Relaxed structures from a DFT study of Ca on Ga's site next to N on O's site in Ga2O3 (C2/m)

They can include metastable forms and reference structures, such as a clean host or a free molecule. Learned potentials proposed many of the starting structures, and made any amorphous part.

A periodic cell (CaGa67NO101, charge +3, net moment 1 μB), relaxed in HSE06:
170
Lattice="-3.3664 -4.563 -11.2802 -1.3865 -12.168 5.6401 -10.8923 6.084 -5.6401" pbc="T T T"
Ga -13.589 1.503 -15.263
O -13.075 -4.579 -13.483
O -13.094 -1.524 -13.493
O -13.089 1.515 -13.504
Ga -10.209 0.004 -12.951
Ga -10.163 -3.039 -12.933
O -9.139 -1.486 -12.673
O -9.18 -4.563 -12.645
Ga -13.409 -6.097 -12.332
Ga -13.381 -3.044 -12.343
Ga -13.428 0.002 -12.341
Ga -7.359 -1.748 -12.079
O -11.52 -3.036 -11.661
O -11.527 -0.007 -11.651
O -11.517 -6.115 -11.63
O -5.412 -4.549 -11.633
O -7.44 -6.11 -10.958
O -13.611 -7.605 -10.942
O -13.594 -4.573 -10.948
O -13.59 -1.525 -10.934
O -7.465 -3.121 -10.804
Ga -11.812 -10.652 -10.265
Ga -11.708 -4.573 -10.256
Ga -11.74 -7.606 -10.222
Ga -5.582 -6.067 -10.217
Ga -5.539 -3.081 -10.173
Ga -11.727 -1.53 -10.238
Ga -11.732 1.515 -10.241
Ga -8.878 -9.164 -10.048
O -9.788 1.506 -9.952
O -3.677 -6.108 -9.916
O -9.818 -4.57 -9.949
O -9.814 -1.559 -9.914
O -9.723 -7.637 -9.686
Ga -8.754 -6.03 -9.645
Ga -8.852 -3.077 -9.534
Ga -8.908 -0.036 -9.517
O -12.054 -12.167 -9.074
O -12.114 -9.149 -9.117
O -5.954 -7.626 -9.073
O -12.095 -6.077 -9.11
O -5.859 -4.572 -9.059
O -12.065 -3.054 -9.1
O -5.886 -1.539 -9.062
O -12.023 -0.005 -9.066
O -12.022 3.041 -9.09
O -6.286 -10.415 -8.776
N -7.588 -10.284 -8.593
O -8.114 -11.44 -8.134
O -8.177 -5.82 -7.96
O -8.368 -2.979 -7.793
O -8.367 0.013 -7.795
Ga -11.719 -9.14 -7.338
Ga -5.393 -7.601 -7.297
Ga -11.685 -6.069 -7.321
Ga -5.468 -4.571 -7.275
Ga -11.561 -3.06 -7.346
Ga -5.461 -1.529 -7.266
Ga -11.581 0.004 -7.289
Ga -11.553 3.061 -7.332
O -4.469 -12.175 -7.053
O -10.553 -10.62 -7.091
O -10.826 -7.623 -7.051
Ga -5.378 -10.641 -6.984
O -4.41 -9.137 -7.028
O -4.442 -6.075 -7.023
O -10.617 -4.588 -7.033
O -4.469 -3.047 -7.007
O -10.629 -1.523 -6.972
O -10.614 1.526 -6.979
O -10.604 4.587 -7.018
Ca -8.7 -7.597 -6.842
Ga -8.687 -4.529 -6.668
Ga -2.569 -3.058 -6.695
Ga -8.701 -1.5 -6.619
Ga -8.693 1.537 -6.642
Ga -8.884 -10.76 -6.247
O -6.864 -13.615 -6.047
O -12.977 -9.175 -5.992
O -12.985 -6.065 -5.98
O -6.778 -4.526 -5.969
O -6.794 -1.495 -5.97
O -6.797 1.54 -5.968
O -6.879 -10.664 -5.934
O -6.648 -7.68 -5.94
O -2.715 -4.591 -5.296
O -2.715 -1.53 -5.291
O -8.87 3.033 -5.26
O -8.913 -12.295 -5.224
O -8.87 -9.236 -5.195
O -8.833 -5.958 -5.241
O -8.87 -2.993 -5.247
O -8.859 0.014 -5.241
Ga -13.101 -7.601 -4.602
Ga -6.966 -6.074 -4.611
Ga -6.96 -3.032 -4.581
Ga -6.945 0.004 -4.561
Ga -6.994 3.037 -4.582
Ga -6.908 -12.192 -4.501
Ga -6.934 -9.107 -4.534
O -5.034 -15.208 -4.295
O -5.009 -12.171 -4.31
O -5.016 -9.174 -4.253
O -11.182 -7.575 -4.272
O -11.229 -4.537 -4.265
O -5.027 0.026 -4.251
O -5.055 -6.097 -4.248
O -5.044 -3.037 -4.248
O -11.254 -1.494 -4.215
O -11.233 1.5 -4.211
Ga -4.033 -13.703 -3.982
Ga -3.994 -10.671 -3.965
Ga -4.061 -7.619 -4.025
Ga -10.191 -6.041 -3.992
Ga -4.07 -4.571 -4.03
Ga -10.223 -3.031 -3.977
Ga -4.061 -1.513 -4.015
Ga -10.196 -0.004 -3.959
Ga -10.207 3.033 -3.973
Ga -10.255 -9.11 -3.932
O -7.282 -10.663 -3.399
O -7.327 -7.596 -3.429
O -7.286 -4.549 -3.435
O -7.267 -1.516 -3.409
O -7.278 1.533 -3.412
O -3.544 -4.576 -2.267
O -3.589 -13.701 -2.208
O -3.59 -10.684 -2.195
O -9.764 -9.124 -2.18
O -3.585 -7.626 -2.238
O -9.744 -6.058 -2.207
O -9.742 -3.033 -2.215
O -3.571 -1.529 -2.246
O -3.587 1.525 -2.149
Ga -6.866 -7.584 -1.668
Ga -6.869 -4.556 -1.686
Ga -6.84 -10.643 -1.617
Ga -6.808 -1.526 -1.643
O -5.856 -12.171 -1.368
O -12.026 -4.53 -1.396
O -5.865 -9.099 -1.328
O -5.85 -6.07 -1.346
O -5.842 -3.067 -1.282
Ga -3.911 -6.092 -1.161
Ga -3.903 -3.041 -1.15
Ga -3.949 -9.162 -1.107
Ga -10.091 -7.584 -1.062
Ga -10.104 -4.543 -1.064
Ga -3.908 -0.067 -1.054
Ga -3.958 -12.198 -1.033
O -2.052 -9.153 -0.432
O -8.2 -7.611 -0.359
O -8.179 -4.539 -0.357
O -2.021 -3.018 -0.406
O -2.024 -6.087 -0.281
O -4.025 -4.559 0.23
O -4.064 -7.548 0.327
O -10.28 -6.089 0.338
O -4.119 -10.611 0.369
Ga -2.157 -7.746 0.852
Ga -2.152 -4.434 0.912
Ga -2.239 -10.683 1.05
O -6.526 -6.076 1.293
Ga -5.526 -7.583 1.414
O -6.427 -9.111 1.473
Ga -5.414 -10.641 1.703
O -2.589 -12.173 2.214
O -2.609 -9.082 2.161
Ga -2.133 -9.114 3.938
Ga -2.095 -12.153 3.979

A periodic cell (CaGa67NO101, charge +3, net moment 1 μB), relaxed in DD-r2SCAN (26.5% exact exchange):
170
Lattice="-3.3153 -4.5262 -11.2031 -1.3831 -12.0698 5.6015 -10.7797 6.0349 -5.6015" pbc="T T T"
Ga -13.432 1.496 -15.162
O -12.917 -4.538 -13.392
O -12.936 -1.505 -13.404
O -12.933 1.51 -13.415
Ga -10.096 0.01 -12.867
Ga -10.05 -3.009 -12.848
O -9.07 -4.522 -12.564
O -9.03 -1.467 -12.595
Ga -13.228 -3.012 -12.26
Ga -13.276 0.009 -12.259
Ga -13.256 -6.045 -12.249
Ga -7.267 -1.725 -12.006
O -5.338 -4.51 -11.556
O -11.388 -3.004 -11.579
O -11.395 0 -11.57
O -11.385 -6.061 -11.546
O -13.465 -7.539 -10.872
O -7.355 -6.059 -10.89
O -13.449 -4.53 -10.879
O -13.446 -1.506 -10.865
O -7.378 -3.093 -10.741
Ga -11.688 -10.563 -10.195
Ga -5.513 -6.018 -10.151
Ga -11.584 -4.526 -10.186
Ga -11.598 -1.51 -10.17
Ga -11.604 1.51 -10.171
Ga -11.618 -7.534 -10.149
Ga -5.471 -3.052 -10.112
Ga -8.814 -9.074 -10.035
O -9.713 -4.522 -9.883
O -9.678 1.501 -9.885
O -3.628 -6.056 -9.847
O -9.703 -1.538 -9.848
O -9.627 -7.561 -9.619
Ga -8.655 -5.969 -9.588
Ga -8.743 -3.044 -9.472
Ga -8.796 -0.028 -9.459
O -11.992 -9.068 -9.057
O -11.936 -12.066 -9.016
O -5.894 -7.566 -9.008
O -11.978 -6.018 -9.046
O -5.791 -4.532 -9.005
O -11.945 -3.02 -9.037
O -5.823 -1.523 -9.005
O -11.901 0.001 -9.005
O -11.905 3.022 -9.027
O -6.188 -10.36 -8.736
N -7.489 -10.214 -8.537
O -8.016 -11.371 -8.081
O -8.075 -5.756 -7.917
O -8.264 -2.948 -7.743
O -8.263 0.018 -7.747
Ga -11.601 -9.062 -7.29
Ga -11.567 -6.011 -7.269
Ga -11.448 -3.027 -7.295
Ga -11.437 3.04 -7.282
Ga -5.326 -7.533 -7.25
Ga -5.411 -4.528 -7.232
Ga -5.403 -1.511 -7.222
Ga -11.465 0.01 -7.24
O -10.438 -10.529 -7.051
O -4.404 -12.079 -7.005
O -4.349 -9.057 -6.986
O -10.716 -7.554 -7
O -4.384 -6.017 -6.98
O -10.503 -4.542 -6.991
O -4.414 -3.017 -6.965
O -10.488 4.552 -6.974
Ga -5.305 -10.553 -6.947
O -10.513 -1.503 -6.929
O -10.497 1.518 -6.936
Ca -8.594 -7.553 -6.847
Ga -8.594 -4.49 -6.625
Ga -2.532 -3.028 -6.65
Ga -8.605 -1.483 -6.578
Ga -8.596 1.529 -6.603
Ga -8.779 -10.67 -6.222
O -6.783 -13.503 -6.005
O -6.798 -10.572 -5.908
O -12.842 -9.095 -5.947
O -6.57 -7.611 -5.902
O -12.851 -6.01 -5.936
O -6.701 -4.484 -5.93
O -6.717 -1.478 -5.928
O -6.719 1.531 -5.929
O -2.683 -4.548 -5.264
O -2.684 -1.513 -5.261
O -8.817 -12.19 -5.198
O -8.775 -9.156 -5.174
O -8.744 -5.916 -5.225
O -8.78 -2.965 -5.219
O -8.767 0.018 -5.212
O -8.778 3.014 -5.234
Ga -12.971 -7.535 -4.573
Ga -6.897 -6.026 -4.593
Ga -6.889 -3.003 -4.557
Ga -6.92 3.015 -4.556
Ga -6.838 -12.09 -4.478
Ga -6.866 -9.027 -4.511
Ga -6.874 0.007 -4.534
O -4.98 -15.079 -4.268
O -4.957 -12.068 -4.282
O -4.965 -9.097 -4.227
O -11.074 -7.509 -4.237
O -5.004 -6.044 -4.217
O -11.116 -4.497 -4.235
O -4.993 -3.01 -4.215
O -11.141 -1.477 -4.183
O -4.976 0.028 -4.223
O -11.119 1.491 -4.181
Ga -3.983 -13.587 -3.956
Ga -4.013 -7.554 -4
Ga -10.079 -5.99 -3.973
Ga -4.022 -4.531 -4.004
Ga -10.113 -3.003 -3.95
Ga -4.012 -1.499 -3.99
Ga -3.944 -10.581 -3.939
Ga -10.141 -9.029 -3.915
Ga -10.085 0 -3.933
Ga -10.095 3.011 -3.949
O -7.215 -10.572 -3.385
O -7.258 -7.53 -3.409
O -7.226 -4.512 -3.423
O -7.199 -1.503 -3.386
O -7.213 1.524 -3.392
O -3.5 -4.535 -2.252
O -3.543 -13.585 -2.195
O -3.545 -10.591 -2.181
O -9.656 -9.047 -2.174
O -3.542 -7.56 -2.225
O -9.635 -6.006 -2.198
O -9.632 -3.008 -2.201
O -3.529 -1.512 -2.234
O -3.544 1.519 -2.14
Ga -6.802 -7.517 -1.661
Ga -6.815 -4.516 -1.689
Ga -6.778 -10.55 -1.615
Ga -6.744 -1.511 -1.633
O -5.797 -12.067 -1.367
O -11.903 -4.493 -1.391
O -5.806 -9.02 -1.328
O -5.792 -6.012 -1.334
O -5.785 -3.046 -1.27
Ga -3.868 -6.04 -1.153
Ga -3.908 -9.083 -1.098
Ga -9.989 -7.52 -1.062
Ga -10.002 -4.505 -1.059
Ga -3.859 -3.012 -1.144
Ga -3.867 -0.06 -1.05
Ga -3.918 -12.093 -1.028
O -2.031 -9.071 -0.421
O -8.118 -7.545 -0.357
O -2 -2.993 -0.397
O -2.004 -6.033 -0.28
O -8.093 -4.498 -0.35
O -3.991 -4.521 0.231
O -4.032 -7.482 0.323
O -10.186 -6.034 0.328
O -4.085 -10.52 0.36
Ga -2.145 -7.671 0.859
Ga -2.138 -4.403 0.914
Ga -2.22 -10.59 1.04
O -6.472 -6.025 1.294
Ga -5.476 -7.521 1.411
O -6.374 -9.037 1.458
Ga -5.363 -10.553 1.687
O -2.596 -9.005 2.149
O -2.579 -12.068 2.197
Ga -2.084 -12.053 3.947
Ga -2.118 -9.04 3.911

A periodic cell (CaGa67NO101, charge +3, net moment 1 μB), relaxed in r2SCAN:
170
Lattice="-3.3555 -4.5596 -11.2827 -1.3864 -12.1589 5.6413 -10.8701 6.0794 -5.6413" pbc="T T T"
Ga -13.555 1.508 -15.267
O -13.024 -4.572 -13.488
O -13.045 -1.517 -13.5
O -13.043 1.521 -13.51
Ga -10.193 0.012 -12.96
Ga -10.144 -3.031 -12.942
O -9.156 -4.555 -12.657
O -9.119 -1.477 -12.686
Ga -13.373 -6.09 -12.338
Ga -13.346 -3.036 -12.349
Ga -13.396 0.008 -12.348
Ga -7.34 -1.733 -12.094
O -11.49 -3.027 -11.659
O -11.485 -6.106 -11.626
O -5.393 -4.543 -11.637
O -11.499 -0.001 -11.65
O -13.582 -7.594 -10.952
O -7.426 -6.103 -10.97
O -13.567 -4.563 -10.959
O -13.565 -1.518 -10.946
O -7.45 -3.116 -10.821
Ga -11.792 -10.64 -10.268
Ga -11.685 -4.562 -10.257
Ga -11.718 -7.592 -10.222
Ga -5.568 -6.061 -10.224
Ga -5.525 -3.071 -10.185
Ga -11.702 -1.522 -10.242
Ga -11.709 1.52 -10.242
Ga -8.882 -9.147 -10.088
O -9.799 -4.557 -9.951
O -9.768 1.512 -9.955
O -3.668 -6.1 -9.915
O -9.792 -1.551 -9.917
O -9.709 -7.622 -9.671
Ga -8.731 -6.014 -9.653
Ga -8.823 -3.067 -9.537
Ga -8.88 -0.028 -9.522
O -12.05 -12.154 -9.08
O -12.105 -9.134 -9.12
O -5.96 -7.62 -9.074
O -12.085 -6.065 -9.111
O -5.855 -4.562 -9.071
O -12.058 -3.045 -9.102
O -5.889 -1.534 -9.068
O -12.015 0 -9.07
O -12.02 3.044 -9.092
O -6.245 -10.429 -8.801
N -7.56 -10.274 -8.589
O -8.088 -11.455 -8.13
O -8.139 -5.805 -7.971
O -8.327 -2.973 -7.798
O -8.326 0.017 -7.802
Ga -11.7 -9.124 -7.342
Ga -5.38 -7.589 -7.302
Ga -11.663 -6.058 -7.322
Ga -5.463 -4.561 -7.286
Ga -11.545 -3.051 -7.35
Ga -5.454 -1.522 -7.274
Ga -11.561 0.009 -7.295
Ga -11.534 3.062 -7.337
O -4.447 -12.169 -7.061
O -10.532 -10.604 -7.105
Ga -5.353 -10.633 -6.989
O -4.392 -9.124 -7.041
O -10.801 -7.61 -7.042
O -4.429 -6.063 -7.032
O -10.592 -4.577 -7.043
O -4.458 -3.04 -7.016
O -10.602 -1.516 -6.982
O -10.587 1.529 -6.989
O -10.579 4.586 -7.026
Ca -8.666 -7.616 -6.907
Ga -8.669 -4.527 -6.674
Ga -2.562 -3.05 -6.698
Ga -8.671 1.539 -6.652
Ga -8.68 -1.496 -6.627
Ga -8.862 -10.747 -6.268
O -6.842 -13.604 -6.044
O -12.949 -9.161 -5.987
O -12.956 -6.055 -5.977
O -6.762 -4.52 -5.97
O -6.777 -1.491 -5.968
O -6.778 1.542 -5.969
O -6.858 -10.651 -5.942
O -6.632 -7.667 -5.943
O -8.819 -5.969 -5.27
O -2.712 -4.582 -5.304
O -8.855 -2.99 -5.259
O -2.713 -1.525 -5.3
O -8.842 0.018 -5.252
O -8.854 3.037 -5.275
O -8.893 -12.28 -5.234
O -8.851 -9.218 -5.214
Ga -13.078 -7.591 -4.604
Ga -6.958 -6.073 -4.626
Ga -6.948 -3.027 -4.586
Ga -6.933 0.008 -4.565
Ga -6.981 3.039 -4.588
Ga -6.898 -12.177 -4.506
Ga -6.926 -9.095 -4.542
O -5.023 -15.189 -4.297
O -5 -12.156 -4.312
O -5.009 -9.163 -4.255
O -11.167 -7.565 -4.263
O -11.206 -4.532 -4.265
O -5.02 0.03 -4.251
O -5.05 -6.089 -4.244
O -5.039 -3.032 -4.241
O -11.23 -1.489 -4.211
O -11.208 1.503 -4.21
Ga -4.018 -13.686 -3.982
Ga -3.98 -10.658 -3.965
Ga -4.049 -7.609 -4.027
Ga -10.16 -6.037 -4.002
Ga -4.059 -4.565 -4.031
Ga -10.197 -3.027 -3.977
Ga -4.049 -1.509 -4.016
Ga -10.168 -0.001 -3.959
Ga -10.178 3.035 -3.976
Ga -10.225 -9.096 -3.941
O -7.285 -10.649 -3.406
O -7.329 -7.587 -3.434
O -7.295 -4.547 -3.446
O -7.269 -1.513 -3.411
O -7.283 1.536 -3.417
O -3.521 -4.568 -2.269
O -3.565 -13.685 -2.21
O -3.565 -10.669 -2.197
O -9.723 -9.114 -2.19
O -3.562 -7.616 -2.242
O -9.704 -6.05 -2.215
O -9.7 -3.03 -2.218
O -3.549 -1.521 -2.249
O -3.563 1.533 -2.155
Ga -6.857 -7.573 -1.675
Ga -6.866 -4.549 -1.7
Ga -6.831 -10.628 -1.626
Ga -6.798 -1.522 -1.648
O -5.843 -12.156 -1.38
O -11.997 -4.525 -1.404
O -5.852 -9.087 -1.337
O -5.838 -6.058 -1.347
O -5.831 -3.065 -1.28
Ga -3.9 -6.083 -1.164
Ga -3.891 -3.033 -1.154
Ga -3.939 -9.148 -1.107
Ga -10.068 -7.576 -1.072
Ga -10.081 -4.539 -1.069
Ga -3.899 -0.058 -1.058
Ga -3.949 -12.182 -1.036
O -2.045 -9.139 -0.422
O -8.182 -7.6 -0.358
O -8.157 -4.532 -0.351
O -2.015 -3.012 -0.398
O -2.019 -6.077 -0.281
O -4.021 -4.554 0.227
O -4.062 -7.538 0.322
O -10.265 -6.078 0.327
O -4.116 -10.598 0.359
Ga -2.158 -7.726 0.866
Ga -2.15 -4.434 0.921
Ga -2.235 -10.668 1.047
O -6.522 -6.07 1.309
Ga -5.515 -7.577 1.422
O -6.423 -9.104 1.474
Ga -5.401 -10.63 1.701
O -2.606 -12.157 2.211
O -2.622 -9.071 2.163
Ga -2.132 -9.107 3.936
Ga -2.095 -12.142 3.971
